Calculated properties

interstitial C near the polar-face SiO$_2$/4H-SiC interfaces, model 3, 1.3 Å into the amorphous SiO2 from interface 1, the Si face, (0001), of 4H-SiC against SiO2, bonded to 1 O + 1 Si at charge +2, bonded to 1 O + 2 Si at charge -2 by r2SCAN (remark: one site in one model; includes a wider rearrangement of the stack; the same calculation in HSE06 missed its lab check) => effective correlation energy U_eff at charge state +1 0.69 eV, effective correlation energy U_eff at charge state 0 2.39 eV, effective correlation energy U_eff at charge state -1 0.49 eV